Simulation summary

HfO$_{4}$Zr (space group Pc), Ta$_{Hf}$–La$_{Zr}$, polar orthorhombic phase, Hf and Zr in alternate (001) planes, charge +1, spin 1/2, about C1 symmetry, nucleus: Hf with 7 O at 2.01 to 2.33 Å, 2.08 Å from the atom with the most spin by DD-PBE0 on HSE06 geometries (remark: a lower, rearranged state exists) → ∫(ρ↑ − ρ↓) dV over the atom's Voronoi cell -0.011 electrons
diamond cubic Si (space group Fd-3m), Cl on Si's site, charge 0, spin 1/2, about C1 symmetry, nucleus: Si with 4 Si at 2.35 to 2.36 Å, 3.65 Å from the atom with the most spin by DD-PBE0 on HSE06 geometries (remark: may be spin-contaminated) → ∫(ρ↑ − ρ↓) dV over the atom's Voronoi cell 0.025 electrons
HfO2 (space group Pca21), Ti on Hf's site next to interstitial H, charge -2, spin 1/2, about C1 symmetry, nucleus: Hf with 7 O at 2.02 to 2.30 Å, 3.72 Å from the atom with the most spin by r2SCAN on HSE06 geometries (remark: the electron may be partly the host's own) → ∫(ρ↑ − ρ↓) dV over the atom's Voronoi cell 0.003 electrons
zinc-blende GaP (space group F-43m), Cr on Ga's site, charge 0, spin 3/2, about C3v symmetry, nucleus: P with 3 Ga at 2.35 to 2.38 Å and 1 Cr at 2.36 Å, 2.36 Å from the atom with the most spin, mean of 3 alike by PBEsol on HSE06 geometries → ∫(ρ↑ − ρ↓) dV over the atom's Voronoi cell -0.051 electrons
β-CSi, Pt$_{Si}$, 3C polytype, charge 0, spin 1, about Cs symmetry, nucleus: Si with 4 C at 1.84 to 1.88 Å, 3.13 Å from the atom with the most spin by HSE06 hybrid DFT (remark: the ground state is unsure) → ∫(ρ↑ − ρ↓) dV over the atom's Voronoi cell 0.025 electrons, net s-electron spin within the atom's projector augmented-wave sphere -0.001 electrons, site-projected net spin of p character (PAW sphere) -0.002 electrons, atomic d spin population ρ$_{d}$ (PAW sphere) 0.011 electrons
monoclinic O$_{2}$Zr, F$_{i}$–Cl$_{O}$, charge -1, spin 1/2, on the O site with 3 Zr at a mean 2.09 Å, about C1 symmetry, nucleus: Zr with 6 O at 2.12 to 2.30 Å and 1 Cl at 2.48 Å, with the most spin by PBEsol on HSE06 geometries → ∫(ρ↑ − ρ↓) dV over the atom's Voronoi cell 0.319 electrons
cubic AsGa, Vac$_{As}$–Be$_{Ga}$, charge -1, spin 1/2, about Cs symmetry, nucleus: Ga with 4 As at 2.45 to 2.46 Å, 4.14 Å from the atom with the most spin by DD-PBE0 on HSE06 geometries (remark: this charge is never the stable one) → ∫(ρ↑ − ρ↓) dV over the atom's Voronoi cell 0.025 electrons
beta-Si3N4 (space group P63/m), vanadium (V, which isn't a vacancy) on Si's site, charge 0, spin 1/2, about Cs symmetry, nucleus: Si with 4 N at 1.71 to 1.74 Å, 3.01 Å from the atom with the most spin by r2SCAN on HSE06 geometries → ∫(ρ↑ − ρ↓) dV over the atom's Voronoi cell 0.006 electrons
alpha-quartz O$_{2}$Si, Na$_{i}$–Mg$_{Si}$, charge 0, spin 1/2, about C1 symmetry, nucleus: Mg with 4 O at 1.82 to 1.97 Å, part of the defect, 1.97 Å from the atom with the most spin by PBEsol on HSE06 geometries → ∫(ρ↑ − ρ↓) dV over the atom's Voronoi cell -0.006 electrons